DFT results

According to DFT (PBEsol), ZrMoHfTaC₂N₂ (C2/m) (remark: doubtful: the cell and its end members may not have kept one structure) has an alloy formation enthalpy from the C2/m parent compounds Zr₂HfTaC₂N₂ and Mo₂HfTaC₂N₂ of -37.78 meV per atom. According to DFT (PBEsol), substitutional Si on the C site (site 5 of 6) in HfTaNbC₃ (P3m1) (sublattice concentration 1/24) has a ΔE_sub of 2.37 eV. According to r2SCAN meta-GGA, Hf4Zr8AgAu3 (I4/mmm) has a formation energy of -0.28 eV per atom. At the vdW-DF3-opt2 level, Zr₂NiCu (P2₁/m) shows an electronic density of states near the Fermi level (within about 0.2 eV) of 0.864 states/eV per atom. At the HSE06 hybrid DFT level, a (010)-oriented LiAg₃Ru₂O₆ surface (C2/m) (8.9 Å thick) shows an electronic density of states near the Fermi level (within about 0.2 eV) of 0.110 states/eV per atom, an electron spin polarization in an energy window around E_F of 10.33 % and a maximum local spin moment of 0.959 μB. According to WC, a neutral Cd-on-Sn antisite in Cd3SnTe4 (I-42m) (32-atom cell, from the pure elements) (remark: doubtful: it includes the strain energy of another functional's geometry) has a formation energy E_f of -0.82 eV. At the DFT-LDA level, a neutral Al-on-Pt antisite in BaPtAl6 (P4/mmm) (32-atom cell, from the pure elements) (remark: doubtful: it includes the strain energy of another functional's geometry) shows a formation energy E_f of 2.76 eV. At the HSE06 hybrid DFT level, BaMo₃Se₃ (P6₃/m) shows an electronic density of states near the Fermi level (within about 0.4 eV) of 0.253 states/eV per atom.